Computed values

Calculations on Ag2Cu4AsPS8 (space group Pm) with MS-PBEl (remark: doubtful: it includes the strain energy of another functional's geometry) yield a formation energy referenced to the Pmn21 phases of AgCu2PS4 and AgCu2AsS4 of 1.985 meV/atom.